DFT results

Crystal & Theory & Result \\
\hline
H3Si–SiH3 bond insertion by B(SH) & OrbMol (a learned potential, on PBE0 structures) & ΔE_rxn -276.20 kJ/mol; S–T splitting of the inserting fragment 162.96 kJ/mol \\
antimony dopant replacing silicon at site 1 of atomic plane 2 (coordinated by 4 Si) at the interface between silicon and amorphous Ti0.50Si0.50, sample 15 & a tunnelling model on r2SCAN (VASP, relaxed) & log10(contact resistivity in ohm-cm²) -9.32 \\
O/Ru(0001) (ε = +2%, 10 L O2 dosed at 450 K) & PET-MAD (a learned potential) & Ead of the most recently adsorbed O atoms -2.79 eV; average adsorption energy E_ads per oxygen adatom -3.38 eV \\
Σ3(111) molybdenum grain boundary with oxygen segregated to interstitial site 1 & r²SCAN & segregation energy per defect -2.49 eV; γGB -0.249 J/m^2; excess volume Vex 0.465 Å; GB resistance-area product (RA) 0.9167 fΩ m² \\
antimony dopant replacing silicon at site 1 of atomic plane 2 (coordinated by 4 Si) at the interface between silicon and amorphous Mo0.33Si0.67, sample 4 & r²SCAN & V_doped − V_undoped 8.33 Å^3; residual energy E_res after removing the dopant 0.00067 eV; absolute value of the volume change that persists after the dopant is removed 0.18 Å^3 \\
oxygen adsorbed on Mo(110) strained by +6% & r2SCAN (VASP) & O adsorption energy at 1/4 ML coverage -4.22 eV; differential O chemisorption energy (1/4 → 1/2 ML) -4.17 eV; ΔE_ads(O, 1/2 → 1 ML) -3.59 eV; perpendicular O vibrational frequency at 1/4 ML 442 cm-1 \\
indium dopant replacing silicon at film site 1, next to 3 Ti and 3 Si atoms, in sample 15 of an amorphous Ti0.50Si0.50 contact to silicon & r2SCAN (VASP, relaxed, spin orbit: False) & bulk-to-site segregation energy -1.59 eV; change in electron barrier height (ΔΦB,n) -0.0339 eV; V_doped − V_undoped 10.1 Å^3 \\
oxygen adsorbed on Ir(111) strained by +2.5% & the mean of r2SCAN and BEEF-vdW & O adsorption energy at 1/4 ML coverage -1.80 eV; differential O chemisorption energy (1/4 → 1/2 ML) -1.41 eV; ΔE_ads(O, 1/2 → 1 ML) -0.724 eV; ΔE for exchanging the top two layers in the presence of oxygen 0.00 eV/atom \\
C diffusion via CH2–Si⁴⁺–CH2 (CH2 on O sites) around site 31 in Si(110)/SiO2 interface model D (∠Si–O–Si = 158° and 132°) & PET-MAD (a learned potential) & final-state energy relative to the initial state of the hop -3.79 eV; diffusion barrier 1.39 eV \\
diffusion of hydrogen via the O–Si⁴⁺–O pathway around site 20 at the -1.5%-strained SiO2/Si(111) interface (model E, ∠Si–O–Si = 139° and 148°) & PET-MAD (a learned potential) & formation energy referenced to the atom in crystalline Si -0.149 eV; diffusion barrier 0.163 eV \\
H3Si–PH2 bond insertion by Al(SiH3) & OrbMol (a learned potential, on PBE0 structures) & BE of the complex 19.96 kJ/mol; ΔE‡ for insertion 102.21 kJ/mol; ΔE_rxn -134.40 kJ/mol \\
P for Si in the film (site 13, with 6 Ti and 1 Si as neighbours) at a contact of amorphous Ti0.50Si0.50 on Si, sample 8 & r²SCAN & V_doped − V_undoped -0.567 Å^3; residual energy E_res after removing the dopant 0.00025 eV; absolute value of the volume change that persists after the dopant is removed 0.034 Å^3 \\